## the 180° domain wall on (11-20) in wurtzite ZnS, the armchair inversion boundary, at -2% biaxial strain across the polar axis
HSE06 on r2SCAN+rVV10 geometries results
remark: not checked against measurements; small changes of the gap are unreliable
calculated electronic band gap (of a single domain, on the supercell's k-mesh): 3.36 eV
calculated electronic band gap (with the walls, on the supercell's k-mesh): 3.42 eV
E_VBM − E_VBM(single domain): 0.00 eV
conduction band edge relative to a single domain's: 0.06 eV

## the gas-phase ion-pair formation e⁻ + ZnMe(OSiMe3) → ZnMe⁺ + OSiMe3⁻ + e⁻
ωB97M-V//ωB97X-D3(BJ) results
remark: not checked against measurements
thermochemical threshold at 0 K: 8.95 eV